| Crystal | Space group | System | Functional | Result |
|---|---|---|---|---|
| β′-Mg9Si5 | - | Ge dopant on a Si site (Ge_Si) (site 2 of 3), substituted fraction x = 1/10 | optPBE-vdW | substitution energy -0.3 eV |
| orthorhombic LaTiO3 (100) | - | film thickness 8.4 Å | r²SCAN | surface energy 1.3 J/m2 |
| Ag4Al7 | C2/m | - | PBEsol | density of states within about 0.4 eV of the Fermi level 0.306 states/eV per atom |
| CoPt6Ni5 | P4/mmm | - | r²SCAN | lattice constant a 3.828 Å; lattice constant c 10.79 Å |
| TlKS | Pnma | - | r²SCAN | mean electron mass 0.59 m_e |
| MoRuIrO6 | P3m1 | neutral Ru vacancy, 36-atom cell | r²SCAN | density of states within about 0.4 eV of the Fermi level 0.257 states/eV per atom; spin polarisation near the Fermi level 33.89 %; net spin moment of the cell 6.537 μB; largest spin moment on one atom 1.299 μB |
| TiNi12 | I4/mmm | Co substituting for Ni (12-fold site), 1 in 24 | SevenNet-0 (machine-learned potential) | substitution energy 0.2 eV |
| RuCoGaGe | F-43m | - | r²SCAN | density of states within about 0.2 eV of the Fermi level 0.415 states/eV per atom; mean Fermi velocity 2.687 10⁵ m/s |